Simulation summary

Within PET-OMat-S (machine-learned potential), Ga [R-3m] (at 1 GPa) is found to have a minimum optical phonon frequency ω_min at the Γ point (imaginary modes negative) of 53.85 cm^-1.
FeN4 [P-1] (-3% biaxial strain in the (001) plane) was studied in PET-OMat-S (machine-learned potential), where its minimum optical phonon frequency ω_min at the Γ point (imaginary modes negative) equals 367.4 cm^-1.
Within PBEsol, Y2In2GaN5 [No. 166] is found to have a mean atomic volume of 12.6 Å^3/atom.
NbIrZn [No. 187] was studied in r2SCAN, where its electronic density of states near the Fermi level (within about 0.2 eV) equals 0.618 states/eV per atom, its mean magnitude of the group velocity on the Fermi surface equals 4.842 10⁵ m/s, its Drude plasma energy ħω_p averaged over directions equals 5.588 eV, its ωp (basal plane) equals 5.212 eV, its Drude ħω_p (c-axis component) equals 6.275 eV and its (ρλ)_avg over directions equals 9.206 10⁻¹⁶ Ω m².